compound  case  theory  E_vac − E_VBM [eV]
Na2TiO3  (001) film, about 8 Å thick, with Li for the outermost Na  HSE06  7.31